Calculated properties

Compound  Symmetry  Case  Method  Remark  Result
NpSe2Br2  C2/m, #12  -  HSE06  -  computed band gap of the monolayer 1.76 eV
Ir2Se2BrCl  Pmm2, #25  -  HSE06  -  computed band gap of the monolayer 0.94 eV
ThI2Cl2  C2/m  -  HSE06  -  computed band gap of the monolayer 3.74 eV
antimony oxysulfide  Cmc21, #36  -  HSE06  -  computed band gap of the monolayer 1.90 eV
BaAgSeBr  R-3m, #166  -  HSE06  -  computed band gap of the monolayer 2.58 eV
ErAgP2Se6  P-31c, #163  -  r2SCAN+rVV10  4f levels left out  computed band gap of the monolayer 2.04 eV; computed monolayer direct band gap 2.07 eV
C10H8Cl2MnN2  Pban, #50  -  r2SCAN+rVV10  -  computed band gap of the monolayer 0.84 eV
LaYGeCl2  P3m1  -  HSE06  -  computed band gap of the monolayer 0.69 eV
Sn2SeS3  Cm, #8  -  HSE06  -  computed band gap of the monolayer 1.89 eV
GdIrCl6  C2, #5  -  HSE06  -  computed band gap of the monolayer 3.96 eV
InSbTe3  P21/m, #11  -  HSE06  -  computed band gap of the monolayer 0.18 eV
Pt2GaTe3  P-3m1, #164  -  HSE06  -  computed band gap of the monolayer 0.87 eV
C7H6CuN4  Cmcm, #63  -  HSE06  -  computed band gap of the monolayer 3.92 eV
Cu2Sb2Se5  C2/m  -  r2SCAN+rVV10  -  computed band gap of the monolayer 0.00 eV
NaYBr4  P2/m, #10  -  HSE06  -  computed band gap of the monolayer 4.60 eV
anhydrous magnesium chloride  P-3m1, #164  -  HSE06  -  computed band gap of the monolayer 7.50 eV
ScHCl  R-3m, #166  -  r2SCAN+rVV10  -  computed band gap of the monolayer 0.00 eV
NbS2  P1  layer: kind 1 of 3  r2SCAN+rVV10  -  computed band gap of the monolayer 0.00 eV
PaO2Br  Cmcm, #63  -  r2SCAN+rVV10  -  computed band gap of the monolayer 2.81 eV; computed monolayer direct band gap 2.90 eV; computed energy gap of an isolated layer including spin–orbit effects 2.42 eV
NbSe2I2  C2/m  -  r2SCAN+rVV10  -  computed band gap of the monolayer 1.35 eV; computed monolayer direct band gap 1.42 eV; computed energy gap of an isolated layer including spin–orbit effects 1.33 eV
SbSiTe3  R-3  -  HSE06  -  computed band gap of the monolayer 1.57 eV
ZrS2  P63/mmc  -  HSE06  -  computed band gap of the monolayer 2.02 eV
Sb2OTe2  C2/m, #12  -  HSE06  -  computed band gap of the monolayer 1.40 eV
Mg2P2Se6  R-3, #148  -  HSE06  -  computed band gap of the monolayer 3.02 eV
HfSeS  P21/m  -  HSE06  -  computed band gap of the monolayer 1.59 eV
PtSnF6  C2/m, #12  -  HSE06  -  computed band gap of the monolayer 3.76 eV
Ca3Bi2Te6  R-3m, #166  -  HSE06  -  computed band gap of the monolayer 1.93 eV
MnTa2S5  Cmcm, #63  -  r2SCAN+rVV10  -  computed band gap of the monolayer 0.00 eV
PaOI2  R3m, #160  -  HSE06  -  computed band gap of the monolayer 1.39 eV
AgSbBr4  C2/c  -  HSE06  -  computed band gap of the monolayer 3.02 eV
As2P  C2/m  -  HSE06  -  computed band gap of the monolayer 1.86 eV
CaAg2F12  P-4m2, #115  -  HSE06  -  computed band gap of the monolayer 3.22 eV